Calculated properties

1. trigonal CdZnO2 in P3m1: r2SCAN meta-GGA cell length a 3.396 angstrom, c 11.27 angstrom
2. trigonal Zr3TaAl2C2 in P3m1, N(C) defect (next to 6 Zr), substituted fraction x = 1/8: DFT (PBEsol) cell length a 3.216 angstrom, c 14.33 angstrom, mean distance between the dopant and its 6 nearest neighbours 2.246 angstrom, relative change in mean atomic volume -0.774 %
3. orthorhombic Ga4Se3S in Imm2: PBE+D3(BJ) cell length a 3.736 angstrom, lattice parameter b 31.71 angstrom, c 6.465 angstrom
4. cubic perovskite RbMgF3, Sr(Rb) defect, dopant: Sr, 12.5%: r2SCAN meta-GGA cell length a 4.085 angstrom, mean distance between the dopant and its 12 nearest neighbours 2.757 angstrom, relative change in mean atomic volume 1.821 %
5. fcc Au: DFT (PBEsol) cell length a 4.081 angstrom [experimental value: a = 4.07 Å (face-centered cubic, 293 K, printed as angstrom, possibly old kX scale)]
6. GaAl3O6 in R3: DFT (PBEsol) cell length a 4.835 angstrom, c 13.13 angstrom
7. Zr3CN in R3c, P substituting for N, 1 in 6: r2SCAN meta-GGA cell length a 5.761 angstrom, c 16.12 angstrom, mean distance between the dopant and its 6 nearest neighbours 2.497 angstrom, relative change in mean atomic volume 3.124 %
8. CoAgAs4 in P21/c: DFT (PBE) cell length a 6.041 angstrom, lattice parameter b 5.995 angstrom, c 5.990 angstrom, ρ 7.143 g/cc, mean nearest-neighbour distance 2.401 angstrom, angle between the a and c axes of the conventional cell 90.27 deg
9. wurtzite SiGe, C(Ge) defect, substituted fraction x = 1/24: r2SCAN meta-GGA cell length a 3.865 angstrom, c 6.393 angstrom, mean distance between the dopant and its 4 nearest neighbours 2.008 angstrom, relative change in mean atomic volume -2.823 %
10. orthorhombic FeNbO4 in Cmmm, Cl(O) defect (next to 2 Fe and 1 Nb), in-plane biaxial strain of +2%, (001)-oriented ({001} in the tetragonal setting), 1 of 16 sites doped: DFT (PBEsol) (remark: not the ground state) cell length a 6.659 angstrom, lattice parameter b 6.833 angstrom, c 3.044 angstrom, mean distance between the dopant and its 3 nearest neighbours 2.331 angstrom, relative change in mean atomic volume 1.662 %
11. RuSn2 in I4/mcm, As substituting for Sn, 25% As: DFT (PBEsol) cell length a 6.210 angstrom, c 5.692 angstrom, mean distance between the dopant and its 15 nearest neighbours 3.152 angstrom, relative change in mean atomic volume -4.609 %
12. chalcopyrite AgGaSe2 in I-42d, Ge(Ga) defect, substituted fraction x = 1/8: DFT (PBEsol) cell length a 5.928 angstrom, c 11.18 angstrom, mean distance between the dopant and its 4 nearest neighbours 2.523 angstrom, relative change in mean atomic volume 0.980 %